Simulation summary

TiN (100), bare, reaction [C4H7O]* + Ru(PhEt)(Et-chd) → [C4H7O]Ru(PhEt)* + Et-chd (Ru(PhEt)(Et-chd) = (1-ethyl-1,4-cyclohexadiene)(ethylbenzene)ruthenium) at a full inhibitor layer of butanal (bound by butanal → C4H7O* + ½ H2; 5.6 per nm²), less one molecule per cell,, supercell area of 1.78 nm² by optB88-vdW//r2SCAN+rVV10 (remark: not checked against measurements; the separated products may be too high) => reaction energy (from the separated reactants to the separated products) 1.81 eV
SiH₂CH₃(a) → SiHCH₃(a) + H(a) on the Si-terminated (101̄2) face of TaSi₂ by optB88-vdW//rev-vdW-DF2 (remark: not checked against measurements; the surface itself rearranges) => reaction energy (each species adsorbed separately) -0.42 eV